Computed values

With r2SCAN+rVV10, we obtain for dicarbonyl(methylcyclopentadienyl)(nitrosyl)molybdenum adsorbed on a full inhibitor layer of butanethiol (bound by BuSH → C4H9S* + ½ H2; 5.6 per nm²) on clean TiN(100) (cell footprint 1.78 nm²) (remark: the reference layer relaxed to a lower form) a nearest molecule-to-inhibitor H-H distance of 2.14 Å, a z(Mo, precursor) − z(top heavy atom, undisturbed layer) of 3.9 Å and a total Bader charge of the adsorbed molecule of -0.01 e.

With r2SCAN+rVV10, we obtain for dimethylbis(methylcyclopentadienyl)hafnium adsorbed on a full inhibitor layer of butanethiol (bound by BuSH → C4H9S* + ½ H2; 5.7 per nm²), less one molecule per cell, on bare Ru(0001) (1.57 nm² cell) a nearest molecule-to-inhibitor H-H distance of 2.07 Å, a z(Hf, precursor) − z(top heavy atom, undisturbed layer) of 2.6 Å and a total Bader charge of the adsorbed molecule of 0.01 e.

Calculations on tetrakis(dimethylamido)zirconium adsorbed on a full inhibitor layer of aniline (bound by aniline → C6H6N* + ½ H2; 2.7 per nm²) on W (110), bare (cell footprint 1.48 nm²) with r2SCAN+rVV10 yield a nearest molecule-to-inhibitor H-H distance of 2.22 Å, a z(Zr, precursor) − z(top heavy atom, undisturbed layer) of 1.4 Å and a total Bader charge of the adsorbed molecule of 0.00 e.